Computed values

| Compound | System | Theory | Remark | S 2p binding energy shift relative to defect-free bulk in the initial-state approximation (single atom 2.4 Å from the defect centre) [eV] | Initial-state Mo 3d core-level binding-energy shift relative to the perfect crystal, averaged over 2 atoms 2.4 Å from the defect center [eV] | Initial-state S 2p core-level binding-energy shift relative to the perfect crystal, averaged over 2 atoms 2.6 Å from the defect center [eV] | Initial-state S 2p core-level binding-energy shift relative to the perfect crystal, averaged over 2 atoms 3.2 Å from the defect center [eV] | Initial-state Mo 3d core-level binding-energy shift relative to the perfect crystal, averaged over 2 atoms 3.3 Å from the defect center [eV] | Initial-state S 2p core-level binding-energy shift relative to the perfect crystal, averaged over 2 atoms 3.4 Å from the defect center [eV] |
|---|---|---|---|---|---|---|---|---|---|
| 2H-molybdenum(IV) sulfide | oxygen–tungsten complex (OS–WMo), 2H polytype, experimental lattice constants, charge state 0 | r2SCAN meta-GGA | such values missed their lab check, which had only other elements | -0.02 | 0.23 | -0.01 | 0.05 | 0.00 | -0.03 |